First-principles data

When the band of the O-H stretch of OH bonded to two Al (the lower in wavenumber of 2 such; one mode per cell) at the reacting site before the step Ru(chd)(CO)3 → Ru(chd)(CO)2* + CO (chd = 1,3-cyclohexadiene) on hydroxylated α-Al2O3(0001) (15.3 bridging OH/nm²) (1.4 nm² cell) is calculated with rev-vdW-DF2 (remark: not checked against measurements), the out-of-plane IR intensity per cell is 6.3 km/mol. We ran r²SCAN+rVV10//rev-vdW-DF2 on cyclo[C(CH2CH3)(Si)CHCHCHCH] adsorbed on Co/Si-terminated CoSi2(110) (remark: the same calculation in rev-vdW-DF2 missed its lab check) and found that its formation energy (gas-phase references: CH4, SiH4, H2) is 6.57 eV. We ran HSE06 on r²SCAN geometries on an O atom (bonded to 1 In and 2 Ga; 3.02 Å from the defect) at an O vacancy holding one H (charge +1; as H on metal; the missing O was bonded to 2 In and 2 Ga; nearest metals Ga at 2.0 Å, In at 2.0 Å, In at 2.2 Å, Ga at 2.5 Å and Ga at 3.7 Å) in amorphous In-Ga oxide (In:Ga = 2:1) (remark: such values missed their lab check; a learned potential made the glass) and found that its oxygen-17 quadrupolar coupling C_Q is 3.89 MHz. When HfO2:Gd (Pca2₁, 12.5% cation-site substitution, 3.12% of O sites vacant for charge balance) ((001) film at 0% biaxial strain, one quasi-random Hf28Gd4O62 cell, uniform polarization reversal through the tetragonal structure) is calculated with r²SCAN (remark: not checked against measurements), the energy barrier to polarisation reversal, ΔE_b is 46.5 meV per formula unit, the relative energy of the reversed state (initial state = 0, dopants not redistributed) is 41.7 meV per formula unit and the spontaneous polarisation along c, taken as half the switched charge is 35.7 μC/cm2. We ran PBE0-D3(BJ)/SMD//B3LYP-D4 with no outer waters on the aqueous conversion of [MoO(C2H4NO2)(OH)2(H2O)] (distorted octahedral, doublet, ligand bound by 1 amine N and 1 carboxyl O) to [MoO(C2H4NO2)(OH)2] (square pyramidal, doublet, ligand bound by 1 amine N and 1 carboxyl O) (balanced by liquid water; ligand, in any protonation state: glycinate) (remark: not checked against measurements) and found that its standard-state Gibbs free energy change (25 °C) is -18.6 kJ mol⁻¹. When a surface O atom (bonded to Mo of the adsorbate; 1.0 Å above the adsorbate-free surface's top heavy atom) beside reacted MoF6 (split into F5MoO (with O from the slab, on Zn) and F (on Zn)) on ZnO(10-10) (wurtzite), fluorinated, 11.9 F per square nanometre (coverage 0.75 per nm²) is calculated with r²SCAN ΔSCF on r²SCAN+rVV10 geometries (remark: its lab check passed, but had no case like this; the surface is metastable, as it has a lower form; other products may be lower), the O 1s XPS shift due to initial-state effects, measured from the substrate's own peak is 1.11 eV. We ran B3LYP-D4/C-PCM on the first transition state in the aqueous cleavage of the Ga-P bond of Ga(OH)2(H2O)-PH2 (a cluster model of GaP) by H3PO4 (1 further explicit water, etchant at 1 mol/L, a path on which the metal first binds the new group; at this point: Ga-O forms) and found that its Ga–P distance to the leaving group is 2.315 Å, its imaginary frequency magnitude is 97 cm-1, its incipient Ga–O bond length is 2.579 Å and its ∠(incoming group···central atom–leaving group) is 86 degrees. We ran r²SCAN+rVV10 on the ligand transfer F* + SiH4 → H* + SiH3F, which hands H to a top Li atom (originally bonded to 5 F) on (100) LiF surface (1.18 nm² cell) and found that its ZPE contribution to the adsorption energy of the unreacted adsorbed state is 0.05 eV. We ran r²SCAN on ZrO2 (polar orthorhombic, No. 29) doped with Y on 6.25% of cation sites and H on 3.12% of anion sites (stress-free, one quasi-random Zr30Y2O62H2 cell, uniform polarization reversal through the tetragonal structure) (remark: not checked against measurements) and found that its energy barrier to polarisation reversal, ΔE_b is 40.2 meV per formula unit, its relative energy of the reversed state (initial state = 0, dopants not redistributed) is 16.9 meV per formula unit and its spontaneous polarisation along c, taken as half the switched charge is 47.3 μC/cm2. When MoOCl4* dissociation into MoCl4* and O* on Si-terminated Mo3Si(110) with 7.4 preadsorbed Cl atoms per nm² (1.35 nm² cell) is calculated with harmonic transition-state theory on rev-vdW-DF2 (remark: this method missed its lab check on clean surfaces' barriers; the layer rearranges into a higher form than its reference, and a lower one may exist; any barrier to entering the layer is left out; may be too fast, as any rise to the separated fragments isn't counted), the log10 of the unblocked reaction probability per gas-surface encounter at 300 °C (no blocking by the layer) is -7.6. When a C atom (in CO; bonded to O, and to Ru of the surface; one of 2 alike) of reacted dicobalt hexacarbonyl tert-butylacetylene (split into C10H9Co2O4 (on Al and Ru), 2 × CO (on Ru) and H (on Ru)) on bare, unpassivated (110) RuAl (coverage 1.00 per nm²) is calculated with PBEsol ΔSCF on r²SCAN+rVV10 geometries (remark: not checked against measurements; other products may be lower), the core-level C 1s binding-energy shift (relative to C bonded to O and Co in gaseous CCTBA, a mean over 6 such atoms, after adding the adsorbate-free surface's work function) is -2.66 eV. When a lattice B atom given an initial recoil energy in cubic boron nitride [F-43m] (bonded to 4 N, 184-atom cell at 0 K, kicked along [-1 0.15 0.55], 46° from pointing at a bonded neighbour, on a line that passes 0.7 Å from the N atom 2.9 Å ahead, one trajectory after a recoil of 97.2 eV) is calculated with r²SCAN molecular dynamics, the residual B vacancy count is 0.00, the residual N vacancy count is 1, the final N_int + N_off-site + N_antisite is 2, the number of replacement atoms (excluding antisites) is 2 and the final PKA displacement is 2.5 Å. We ran r²SCAN on an O atom (bonded to 3 Ga; 3.25 Å from the defect) at an O vacancy holding one H (charge +1; as H on metal; the missing O was bonded to 1 In and 2 Ga; nearest metals Ga at 1.6 Å, In at 2.3 Å, Ga at 2.7 Å, Ga at 2.9 Å and Ga at 3.2 Å) in amorphous In-Ga mixed oxide with a molar In-to-Ga ratio of 1:5 (remark: such values missed their lab check; a learned potential made the glass; includes a lasting rearrangement of the glass) and found that its oxygen-17 quadrupolar coupling C_Q is 5.99 MHz and its electric field gradient asymmetry parameter is 0.23. We ran r²SCAN+rVV10//rev-vdW-DF2 on Si2Cl6 adsorbed on the Cl-precovered (5.2 nm⁻²), Ni/Si-terminated NiSi(111) surface (1.16 nm² cell) (remark: the same calculation in rev-vdW-DF2 missed its lab check on clean surfaces) and found that its E_ad (negative = bound) is -0.51 eV and its change in adsorbate binding energy from the clean surface (positive = weakened, negative = strengthened) is 0.07 eV. We ran r²SCAN+rVV10 on rev-vdW-DF2 geometries on an ordered monolayer of the carboxylic acid C3H6O2 (R-COOH → RCOO* + ½ H2, R = ethyl) on bare Pt(111) (4.28 molecules per nm², 2 per cell) (remark: this kind of calculation missed its lab check; such changes were mostly too negative) and found that its work-function modification Δϕ due to the coating is -2.02 eV. When a nickel substitutional on titanium (Ni(Ti)) in anatase (titanium dioxide) (charge +2, spin 1, about C2 symmetry, nucleus: Ni with 6 O at 1.84 to 1.86 Å, part of the defect, 1.84 Å from the atom with the most spin) is calculated with DD-PBE0 on HSE06 geometries (remark: a lower, rearranged state exists), the atomic spin population (Voronoi partitioning) is 0.052 electrons.